Simulation summary

| compound | space group | system | theory | remark | result |
|---|---|---|---|---|---|
| a-InGaZnO₄ functionalized with OH at 6.9 groups/nm² | - | surface O atom (bonded to Ga, and to Zr of the adsorbate; 0.3 Å below the adsorbate-free surface's top heavy atom) beside the adsorbed product of the step O-H* + O-Zr(C5H5)(NMe2)2* → (O)2Zr(C5H5)(NMe2)* + HNMe2 (earlier: ZrCp(NMe2)3 binds at O-H and loses NMe2 as HNMe2), adsorbate coverage of 0.86 per nm² | r2SCAN ΔSCF on r2SCAN+rVV10 geometries | its lab check passed, but had no case like this; one small patch, and a learned potential made the glass; the surface is metastable, as it has a lower form; the product may have lower forms | O 1s binding energy (referenced to the vacuum level of the adsorbate-free surface, calibrated to one measured line) 534.47 eV; ΔEB(O 1s) relative to the substrate line -0.08 eV; initial-state term of ΔEB(O 1s) relative to the substrate line -0.22 eV; final-state contribution to the O 1s core-level shift relative to the substrate peak 0.14 eV |
| Si–Si bond scission in SiH(SiH₃)(OH)-SiH₃ (Si cluster model) by aqueous F⁻ in the presence of NH₄⁺ | - | explicit solvation by 3 extra waters, 1 molar etchant in preassociated form, associative channel | r2SCAN-D4/SMD//B3LYP-D4 | this method missed its lab check; the change with temperature is unreliable | log10 of the Eyring rate constant per bond (s⁻¹) at 80 °C and 1 M preassociated etchant 1.9 |
| Ge(OGeH₃)₂(OH)–OGeH₃ + H₃O⁺(aq) (Ge–O acid hydrolysis, GeO₂ cluster model) | - | 3 added explicit waters, c(etchant) = 1 mol/L, along the associative path | LC-ωPBE-D3(BJ)/SMD//B3LYP-D4 | this method missed its lab check; the change with temperature is unreliable; probably too high, as the hydronium must stay beside the bond | log₁₀(k_TST/s⁻¹) per bond (80 °C, [etchant] = 1 M) 3.6; log₁₀(k_TST/s⁻¹) per bond (160 °C, [etchant] = 1 M) 3.2 |
| gas-phase ligand-exchange reaction Ta(CH₃)₃Cl₂ + SiCl(CH₃)₃ → Ta(CH₃)₂Cl₃ + Si(CH₃)₄ | - | - | ωB97X-D3(BJ) | - | d(Ta–Cl) of the new bond in the first product 2.32 angstrom; MBO of the newly formed Ta–Cl bond in product 1 1.13; first product's Hirshfeld charge on tantalum 0.65 e; d(Si–C) of the new bond in the second product 1.88 angstrom; Si-C Mayer BO (bond formed, product 2) 1.12; charge on the silicon centre in the second product by Hirshfeld partitioning 0.39 e |
| a-InGaZnO (In:Ga:Zn = 1:1:4) | - | 11 non-hydroxyl O atoms (those within 4 Å of the defect) at interstitial H (charge -1; as a hydroxyl; nearest metals Zn at 2.3 Å, Zn at 2.7 Å, Zn at 2.7 Å, Ga at 2.8 Å and In at 2.8 Å) | DFT (r2SCAN) | not checked against measurements; a learned potential made the glass; metals trap two of the electrons, and in HSE06 such forms are almost never as stable as charge +1; includes a lasting rearrangement of the glass; without the cell's charged background, about 0.2 eV higher per unit of positive charge | average defect-induced change in the initial-state O 1s binding energy of the same atoms 0.11 eV |
| ordered Ga₀.₂₅Al₀.₇₅P | No. 215 | Ir(Ga) center, ordered phase of the alloy | hybrid DFT (HSE06) | - | zero-phonon line energy E_ZPL for capture of an electron by the defect with charge +1 1.38 eV; relaxation energy for electron capture in charge state +1 0.22 eV; mean phonon energy ħω for electron capture at q = +1 39 meV; Huang–Rhys factor (lower bound) for electron capture in the +1 charge state 5.7; classical barrier for nonradiative electron capture in the +1 charge state 1.49 eV; luminescence peak if a centre of charge +1 captures an electron radiatively 1.16 eV |
| MoP | No. 187 | Na impurity, Δμi ≤ 0 and vacancy E_f ≥ 0 as the only bounds on the rich limits, no limits from other compounds | RPBE on r2SCAN geometries | the same calculation in r2SCAN missed its lab check; this route is in doubt | activation energy for Mo-vacancy-mediated diffusion at equilibrium under Mo-rich conditions, referenced to the most stable site 5.58 eV; activation energy for Mo-vacancy-mediated diffusion at equilibrium under P-rich conditions, referenced to the most stable site 4.32 eV |
| missing oxygen atom near the interface of o-HfO₂(100) on a-Al₂O₃ | - | 5.9 Å into orthorhombic HfO₂ from interface 1, site bonded to 3 Hf | hybrid DFT (HSE06) | one site in one model; the defect moves or rebonds away from this site | spin-only total magnetic moment of the supercell, charge state +2 0.00 μB; d(Hf–Hf), shortest across the vacancy in the +2 charge state 3.40 angstrom |
| splitting of surface-bound SiHI₂ into adsorbed SiI₂ and one hydrogen adatom on the silicon-terminated (110) face of Mo₃Si precovered with 14.8 nitrogen atoms per square nanometer | - | surface cell area 1.35 nm² | optB88-vdW//rev-vdW-DF2 | the same calculation in rev-vdW-DF2 missed its lab check on clean surfaces' barriers; the layer has a lower arrangement that the search missed; the surface itself rearranges; counts from the reactant's rearranged layer; the top may be too high, as its layer is in a higher form than the reactant's; may include a further rebuilding of the surface; the top lies below the separated reactants or products | transition-state energy relative to that on the clean surface, both referenced to the gas phase 0.48 eV |
| a-InGaZnO (In:Ga:Zn = 1:1:2) | - | Zn atom (bonded to 4 O; to 5 O without the defect; 2.65 Å from the defect) at an O vacancy holding one H (charge -1; as H on metal; the missing O was bonded to 2 In and 2 Zn; nearest metals Zn at 1.9 Å, In at 2.1 Å, Zn at 2.7 Å, In at 3.0 Å and Ga at 3.2 Å) | HSE06 on r2SCAN geometries | such values missed their lab check; a learned potential made the glass; metals trap two of the electrons, and in HSE06 such forms are almost never as stable as charge +1 | nuclear quadrupole coupling constant C_Q of ⁶⁷Zn 19.4 MHz |
| zinc-blende InP | No. 216 | Cd(In)-S(P) complex, most favourable atomic arrangement for each defect charge | DFT (r2SCAN) | - | lowest eigenvalue of the elastic dipole tensor in charge state 0 (positive for lattice expansion) -0.1 eV; intermediate eigenvalue of the elastic dipole tensor in charge state 0 (positive for lattice expansion) 0.2 eV; maximum eigenvalue of the elastic dipole tensor Pij for q = 0 (positive = expansive) 0.2 eV |
| Si–N bond cleavage by aqueous OH⁻ in the silicon nitride cluster model Si(OH)₃-NH₂ | - | 6 added explicit waters, c(etchant) = 1 mol/L, along the associative path | r2SCAN-D4/SMD//B3LYP-D4 | this method missed its lab check | Gibbs free energy of association of the separated reactants into the reactant complex at 25 °C -22.6 kJ mol⁻¹; G_rel of the 1st TS (Si–O formation with 2-fold H transfer, 25 °C, separated reactants as reference) 23.4 kJ mol⁻¹; Gibbs energy of the addition intermediate at 25 °C measured from the isolated reactants -15.5 kJ mol⁻¹; ΔG of TS2 vs. separated reactants (Si–N cleavage, 25 °C) -10.4 kJ mol⁻¹; product-complex free energy at 25 °C, referenced to the free reactants -71.1 kJ mol⁻¹ |
| IrSi | No. 62 | interstitial nickel diffusion, b is the shortest and c the longest lattice vector | RPBE on r2SCAN geometries | not checked against measurements | migration barrier Em (∥ [010]) 1.78 eV; migration barrier in all three dimensions 2.29 eV; formation energy of the highest transition state for Ni migration, referenced to bulk Ni 2.54 eV |
| clean Si(111)-2x2, adatom model | - | reaction SiH2I2(g) → SiH2I* + I* (dissociative adsorption; SiH2I goes to the Si rest atom and I to the Si adatom) at an adatom and the nearest rest atom (bare Si and bare Si), 1.54 nm² surface cell | transition-state theory on HSE06-D3(BJ)//r2SCAN+rVV10 | r2SCAN+rVV10 missed its lab check on barriers | log10(k/s⁻¹) from the adsorbed state at 800 °C 10.7; log10(k/s⁻¹) from the adsorbed state at 1000 °C 10.9 |
| a-InGaZnO (In:Ga:Zn = 4:1:1) | - | O atom (neighbours Ga at 1.79 Å (which has 4 O), In at 2.05 Å (5 O), In at 2.22 Å (6 O)), sample 5, generated by quenching, no defect introduced, smeared by 1 eV, energy axis anchored to the peak position measured for ZnO | LAK with a full core hole on r2SCAN geometries | not checked against measurements; a learned potential made the glass | cross section at the 1st of 4 maxima in the O K-edge NEXAFS spectrum 0.98 Mb; absolute height of the 2nd of 4 peaks in the oxygen K-edge absorption spectrum 0.84 Mb; O K-edge absorption cross section at the 3rd of 4 peaks 0.67 Mb; O K-edge XAS peak cross-section (peak 4 of 4) 0.43 Mb |
| amorphous ternary oxide containing gallium and zinc in a mole ratio of 5 to 1 | - | O atom (bonded to 2 Ga and 1 Zn; 2.80 Å from the defect) (the lower in coupling of 2 such) at interstitial H (charge -1; as H on metal; nearest metals Zn at 1.6 Å, Ga at 1.8 Å, Ga at 2.7 Å, Ga at 2.8 Å and Ga at 2.8 Å) | HSE06 on r2SCAN geometries | such values missed their lab check; a learned potential made the glass; usually not the lowest form at this charge | ¹⁷O quadrupolar coupling constant C_Q 4.84 MHz |
| W | No. 229 | random substitution of tungsten by platinum, 3.0 defects per 100 lattice sites, static lattice, directionally averaged | r2SCAN + Kubo-Greenwood on PBEsol geometries | - | residual electrical resistivity 23.8 μΩ-cm; residual resistivity per unit defect concentration 7.9 μΩ cm per % of sites |
| bare p(2x2) Ge(100) slab with buckled Ge–Ge dimers | - | band of the Mo-O stretch of O bonded to Ge and Mo (one mode per cell) at the reacting site after the step MoO2Cl* → MoO2* + Cl* (earlier: MoO2Cl2 dissociates at its bond to Cl), cell area 1.3 nm² | DFT-PBEsol | not checked against measurements; the product may have lower forms | infrared intensity per cell for polarization perpendicular to the surface 2.8 km/mol |
| aqueous In-O scission with H₃PO₄ as the etching species (In(OH)₂(H₂O)-OIn(OH)₂(H₂O) cluster for In₂O₃) | - | 1 M etchant, 3 more waters treated explicitly, bond from the metal to the incoming group forms first | PBE0-D3(BJ)/SMD//B3LYP-D4 | this method missed its lab check; the change with temperature is unreliable; the metal has fewer neighbors than in many solids, so may react far more easily than its film; the metal may hold too few waters; ωB97M-V's barriers on metals are below measured ones; forms with a further bridge, which can be much lower, were left out | log₁₀(k_TST/s⁻¹) per bond (80 °C, [etchant] = 1 M) 5.9; log₁₀(k_TST/s⁻¹) per bond (160 °C, [etchant] = 1 M) 7.2 |
| hydroxylated anatase TiO₂ (001) facet with 4.7 singly coordinated OH groups per nm² | - | intact adsorbed Si(nPr)(OMe)3, adsorbate coverage of 0.78 per nm² | r2SCAN on r2SCAN+rVV10 geometries | the real surface's full reconstruction is left out | vacuum level (VL) shift due to the adsorbate, referenced to the adsorbate-free surface -0.84 eV |
| gas-phase ligand-exchange intermediate (reactants InH₂Cl + BH₃, products InH₃ + BH₂Cl) | - | singlet state, after bond formation but before bond cleavage | ωB97X-D3(BJ) | - | B–Cl distance (bond formed in the reaction) 1.98 angstrom; B-Cl MBO (bond formed on reaction) 0.75 |
| ordered Hf₀.₅Zr₀.₅O₂ | No. 7 | Si(Hf)-Oᵢ complex, polar o-phase, alternating Hf/Zr (001) layers, q = -2, 3-coordinate O site, defect point group C1 | RPBE at r2SCAN's lattice | - | mean separation of the defect's silicon atom from 4 neighbouring oxygen atoms 1.695 angstrom |
| the aqueous cleavage of the Si-H bond of Si(GeH3)3-H (a cluster model of SiGe) by acid hydrolysis with H3O⁺ | - | 3 further explicit waters, etchant at 1 mol/L, direct path with no adduct | r2SCAN-D4/SMD//B3LYP-D4 | this method missed its lab check; probably too high, as the hydronium must stay beside the bond | Gibbs free energy of association of the separated reactants into the reactant complex at 25 °C 36.5 kJ mol⁻¹; activation free energy ΔG‡ for Si–H scission with Si–O bond formation and 3 H transfers at 25 °C (referenced to infinitely separated reactants) 130.5 kJ mol⁻¹; product-complex free energy at 25 °C, referenced to the free reactants 0.4 kJ mol⁻¹ |
| B at the coincidence interface of Ru(0001) with TiN(001) | - | one solute atom per 1.01 nm², matched at 16:11 surface cells, rotated by 4.3°, TiN strained by 3.1% and -0.2% | DFT (r2SCAN) | this method missed its lab check; an idealized interface, with no sites tried inside the TiN | ΔW_sep per solute atom (Rice-Wang), solute on the TiN fracture surface, negative for embrittlement 2.11 eV; segregation-induced change in W_sep per unit area (solute staying on the TiN fracture surface) 0.33 J m-2 |
| OH adsorbed on AlN(101̄0) with one NH₂ on each top Al and one H on each top N | - | coverage 1.08 × 10¹⁴ cm⁻², molecular state | r2SCAN+rVV10 | not checked against measurements | adsorbate binding energy Eb (more negative = stronger binding) -1.01 eV |
| beta-Ga2O3 | C2/m | Li on Ga's site next to Zn on Ga's site, charge 0, spin 1/2, on the Ga site with 4 O at a mean 1.84 Å and the Ga site with 4 O at a mean 1.84 Å, about C1 symmetry, nucleus: O with 2 Ga at 1.87 to 1.98 Å and 1 Li at 1.93 Å, with the most spin | hybrid DFT (HSE06) | - | smallest-magnitude principal value of the ¹⁷O hyperfine tensor 23.2 MHz; ¹⁷O principal hyperfine coupling constant (middle by magnitude) 25.1 MHz; largest-magnitude principal value of the ¹⁷O hyperfine tensor -286 MHz; core spin-polarisation contribution to A_iso(¹⁷O) 88.5 MHz |
| aqueous cleavage of the Si-C bond of SiF3-CH2SiH3 (a cluster model of SiC or SiCO) by HF with H3O⁺ | - | explicit solvation by 3 extra waters, 1 molar etchant in preassociated form, associative channel | ωB97M-V/SMD//B3LYP-D4 | this method missed its lab check | Gibbs free energy of association of the separated reactants into the reactant complex at 25 °C 31.4 kJ mol⁻¹; activation free energy ΔG‡ from the isolated reactants to TS1 at 25 °C (H transfer with formation of the Si-F bond) 48.3 kJ mol⁻¹; Gibbs energy of the addition intermediate at 25 °C measured from the isolated reactants 37.6 kJ mol⁻¹; G(TS2) − ΣG(isolated reactants) for Si–C bond breaking with H transfer at 25 °C 150.2 kJ mol⁻¹; product-complex free energy at 25 °C, referenced to the free reactants -41.4 kJ mol⁻¹ |
| clean (001)-oriented C54 TiSi₂ surface | - | Cl atom (bonded to Si, and to Ti of the surface; one of 2 alike) of intact adsorbed SiCl2, adsorbate coverage of 0.64 per nm² | RPBE ΔSCF on r2SCAN+rVV10 geometries | its lab check passed, but had no case like this; the thin slab distorts; the surface is metastable, as it has a lower form; at best metastable, as a reacted form is lower | Cl 2p3/2 core-level binding energy relative to EF (calibrated against one experimental peak) 199.50 eV |
| Al(CH3)3 adsorbed on Al/Co-terminated CoAl(110) precovered with 6.6 CO per nm² | - | 0.91 nm² cell | r2SCAN+rVV10//rev-vdW-DF2 | the same calculation in rev-vdW-DF2 missed its lab check on clean surfaces; an adsorbed state may be short-lived; it may split as it lands; the slab's lower magnetic state isn't used; it binds differently on the clean surface | adsorption energy difference from the bare surface (positive if weaker) 0.87 eV |
| Cl diffusion along the coincidence interface of Mo(110) with Ta-terminated WC-type TaN(0001) | - | 15:14 supercell match, relative rotation 0.4°, with the strain (1.4% and -0.7%) applied to TaN | DFT-PBEsol | the same calculation in r2SCAN missed its lab check; an idealized interface | relative energy of substitutional Cl, referenced to the most stable Cl state there 0.00 eV; energy difference between the Cl interstitial or interstitialcy and the most stable state of Cl there 0.58 eV |
| a-InGaZnO (In:Ga:Zn = 2:3:1) | - | O atom (neighbours Ga at 1.89 Å (which has 4 O), Ga at 1.97 Å (4 O), In at 2.20 Å (5 O); 1.97 Å from the defect) at an O vacancy (charge +2; the missing O was bonded to 1 In and 2 Ga; nearest metals Ga at 2.0 Å, In at 2.0 Å, Ga at 3.0 Å, Ga at 3.1 Å and Ga at 3.5 Å) | HSE06 on r2SCAN geometries | such values missed their lab check; a learned potential made the glass; the sign means little, as η is near 1 | ¹⁷O quadrupolar coupling constant C_Q 6.23 MHz; η (EFG) 0.84 |
| a-InGaZnO (In:Ga:Zn = 1:4:1) | - | O atom (bonded to 1 In and 2 Ga; 2.85 Å from the defect) at an O vacancy (charge +2; the missing O was bonded to 1 In, 1 Ga and 1 Zn; nearest metals Zn at 2.2 Å, In at 2.4 Å, Ga at 2.7 Å, Ga at 3.2 Å and Ga at 3.8 Å) | HSE06 on r2SCAN geometries | such values missed their lab check; a learned potential made the glass | ¹⁷O quadrupolar coupling constant C_Q 6.45 MHz |